* NiSn2Pb2 in Immm: r2SCAN meta-GGA crystallographic density Dx 9.157 g/cm³, average nearest-neighbor distance 2.744 Å, average bond length from Sn to its 8 closest atoms 3.027 Å, average bond length from Pb to its 8 closest atoms 3.142 Å
* Ba2SSe in R-3m, -2.4% uniaxial strain along [0001]: r2SCAN meta-GGA volume 34.5 A^3/atom
* BSiPN4 in R3: optPBE-vdW B0 205 GPa
* ScInBiO2 in I4mm: MACE-MPA-0 (machine-learned potential) volume 18.7 A^3/atom
* NaIBr6 in R-3: r²SCAN-L (remark: doubtful) reciprocal of the direction-averaged inverse hole effective mass 3.158 m0
* PbMgSSe in R3m: r2SCAN meta-GGA crystallographic density Dx 6.054 g/cm³, average nearest-neighbor distance 2.783 Å, cell parameter a 4.010 Å, c-axis length 20.24 Å, avg. NN distance at the Mg site (6 neighbors) 2.729 Å
* InS in P-6m2: r²SCAN+D3(BJ) lowest optical-branch frequency at the BZ center (negative for an imaginary mode) 21.16 1/cm, mean phonon thermal conductivity κph at a temperature of 300 K 10.99 W m⁻¹ K⁻¹, lattice thermal conductivity perpendicular to the c axis at room temperature 15.66 W m⁻¹ K⁻¹, isotropic average of the lattice thermal conductivity tensor at room temperature in the absence of isotopic disorder 11.08 W m⁻¹ K⁻¹
* In5SnBiSb2Te in P1: HSE06 hybrid DFT ΔHf -0.18 eV atom⁻¹
* Gd2BiO2 in I4/mmm, +1% biaxial strain in the (001) plane: r2SCAN meta-GGA volume 21.1 A^3/atom
* Co3Ag2Cu in C2/m, on the lattice of Co3Ag2Al: BEEF-vdW net spin moment 0.85 μB per atom
* In4NSb3 in Pmm2: r2SCAN meta-GGA density of states N(E) averaged over approximately EF ± 0.4 eV 0.139 states/eV per atom
* NiSn in P213: r2SCAN meta-GGA crystallographic density Dx 9.173 g/cm³, average nearest-neighbor distance 2.644 Å, cell parameter a 5.046 Å, avg. NN distance at the Sn site (7 neighbors) 2.702 Å
* TlNaS in P4/nmm: DFT-LDA conduction-band effective mass 0.26 m0
* MgYAl in P63/mmc: HSE06 hybrid DFT theoretical electronic band gap 0.00 eV
* Cu5InTe in P4/mmm: HSE06 hybrid DFT ΔHf -0.02 eV atom⁻¹
* thortveitite-type Sc2Ge2O7 in C2/m, +1.5% biaxial strain in the (100) plane, other dimensions held: r2SCAN meta-GGA (remark: without LO-TO splitting) maximum zone-center phonon frequency (no LO-TO splitting) 1010 1/cm